| formula | symmetry | functional | E_f [eV/atom] |
|---|---|---|---|
| RbCsAuBi | Ama2 | DFT (PBEsol) | -0.40 |